Computed values

Crystal & Space group & Functional & Remark & Magnetization M [Bohr magnetons per atom] \\
\hline
nickel vanadium oxide Ni3V2O8 & P4332 & HSE06 hybrid DFT & the magnetic order is undecided & 0.08 \\
SiC & P-3m1 & r2SCAN meta-GGA & - & 0.00 \\